TASK predicts that a vacant As site near the interface of Al2O3 with As-terminated GaAs(001) (0.7 Å into the GaAs from interface 1, the upper As-terminated (001) face of GaAs against Al2O3) (remark: one site in one model; shallow levels aren't counted; includes a wider rearrangement of the stack; the defect moves or rebonds away from this site; the carrier is trapped on other atoms nearby) has a lowest-energy charge state with the Fermi level at the GaAs valence band edge of 0.00 e and a stable charge state at the CBM of GaAs of -2 e.

HSE06 hybrid DFT gives arsenic vacancy near the HfO2/GaAs(110) interface (5.0 Å into the GaAs from interface 1, the upper (110) face of GaAs against HfO2, at a site bonded to 4 Ga) (remark: one site in one model; shallow levels aren't counted; the defect moves or rebonds away from this site) a lowest-energy charge state with the Fermi level at the GaAs valence band edge of 1 e and a stable charge state at the CBM of GaAs of -3 e.